First-principles data

Crystal	Space group	System	Theory	Remark	Surface energy γ [J/m^2]
rhombohedral AuMn2C(11-20)	R-3m	d_slab = 7.2 Å	MACE-MPA-0 (machine-learned potential)	-	1.92
Co3Cu4	R3m	(11-20) surface, 5.0 Å film	r2SCAN	-	2.13
Ta3W4Mo	P4/mmm	(110) surface, 4.5 Å film	r2SCAN+SOC	doubtful: it includes the strain energy of another functional's geometry	3.21
Ir8Co	I4/mmm	(100) surface, 12.1 Å film	r2SCAN	doubtful	2.96
monoclinic ZnAg4(100)	C2/m	d_slab = 9.5 Å	vdW-DF3-opt2	doubtful: it includes the strain energy of another functional's geometry	1.21
monoclinic TiHfN2(100)	C2/m	d_slab = 9.3 Å	PET-OMat-S (machine-learned potential)	-	2.39
rhombohedral PdPtSi4(11-20)	R-3m	d_slab = 6.1 Å	PBEsol	-	1.19
monoclinic Ti5NbC6(010)	C2/m	d_slab = 4.6 Å	r2SCAN	-	3.89
rhombohedral NiCo3Ir(11-20)	R3m	d_slab = 3.8 Å	LDA	doubtful: it includes the strain energy of another functional's geometry	3.41
MgZnS2	I-42d	(110) surface, 7.8 Å film	PET-OMAD-S (machine-learned potential)	-	0.55
hexagonal SnPtMg2(0001)	P6_3/mmc	d_slab = 12.6 Å	LDA	doubtful: it includes the strain energy of another functional's geometry	1.01
orthorhombic Hg4CdSSe4(100)	Imm2	d_slab = 8.6 Å	r2SCAN	-	0.21